We ran r2SCAN+U on Ni2Zr7O16 (space group I41/amd) and found that its formation energy per atom is -3.26 eV/atom. We ran r2SCAN meta-GGA on Hf31RuO64 (space group Cm) and found that its formation energy per atom is -3.66 eV/atom. When Ag1 Nb3 O10 Pb2 (space group Imm2, no. 44) is calculated with r2SCAN meta-GGA, the formation energy per atom is -2.29 eV/atom. When CsTcO4 (space group Pbcn) is calculated with r2SCAN+rVV10, the formation energy per atom is -1.85 eV/atom. We ran r2SCAN meta-GGA on B2 Co1 Ni1 (space group Amm2, no. 38) and found that its formation energy per atom is -0.25 eV/atom. When Ga1 Ni8 Rh1 (space group Cmmm, no. 65) is calculated with GGA-PBEsol, the formation energy per atom is -0.11 eV/atom. When C2 Pb3 Zr4 (space group P6_3/mmc, no. 194) is calculated with r2SCAN meta-GGA, the formation energy per atom is -0.64 eV/atom. When Al1 Co8 Ga3 Ta4 (space group I4/mmm, no. 139) is calculated with r2SCAN meta-GGA, the formation energy per atom is -0.40 eV/atom. When RaSc2Os (space group P4/nmm) is calculated with r2SCAN meta-GGA, the formation energy per atom is -0.22 eV/atom. We ran r2SCAN meta-GGA on Ba1 O6 Pb2 Sr1 (space group Pmn2_1, no. 31) and found that its formation energy per atom is -1.92 eV/atom. When C1 Mo1 (space group Immm, no. 71) is calculated with GGA-PBEsol, the formation energy per atom is -0.01 eV/atom. When C1 Mo1 (phase not stated) is measured, the formation enthalpy is -2 kcal/mol (298 K). When CrZr31O15N33 (space group P1) is calculated with r2SCAN meta-GGA, the formation energy per atom is -2.29 eV/atom. When C1 In2 Zr2 (space group P-3m1, no. 164) is calculated with r2SCAN meta-GGA, the formation energy per atom is -0.64 eV/atom. We ran HSE06 hybrid DFT on Ni1 O5 Ti2 (space group Cmcm, no. 63) and found that its formation energy per atom is -2.76 eV/atom. We ran r2SCAN+U on As3 Cr2 Li3 O12 (space group Ia-3d, no. 230) and found that its formation energy per atom is -1.95 eV/atom. We ran r2SCAN+U on Mg5 O6 V1 (space group C2/m, no. 12) and found that its formation energy per atom is -2.88 eV/atom. When SrAlGeN3 (space group Cc) is calculated with HSE06 hybrid DFT, the formation energy per atom is -0.90 eV/atom. When Bi2 C3 Ga2 Ti6 (space group P-3m1, no. 164) is calculated with r2SCAN+rVV10, the formation energy per atom is -0.73 eV/atom. When K2Se (space group Pnma) is calculated with HSE06 hybrid DFT, the formation energy per atom is -1.18 eV/atom. Measurements on K2Se (cubic, Fm-3m) find a formation enthalpy of -375 kJ/mol, or -1.3 eV/atom. When Mo3N4 (space group P63/mmc) (no spin) is calculated with r2SCAN+rVV10, the formation energy per atom is -0.49 eV/atom. When As2 Mg7 Si2 (space group Fd-3m, no. 227) is calculated with r2SCAN+rVV10, the formation energy per atom is -0.41 eV/atom. When Mn4 Os1 Pd27 (space group Pm-3m, no. 221) is calculated with r2SCAN meta-GGA, the formation energy per atom is -0.17 eV/atom. We ran r2SCAN+rVV10 on Al5 As4 Li1 Se2 (space group Pmc2_1, no. 26) and found that its formation energy per atom is -0.81 eV/atom. When MoCo2Zn (space group Fm-3m) is calculated with r2SCAN meta-GGA, the formation energy per atom is 0.04 eV/atom.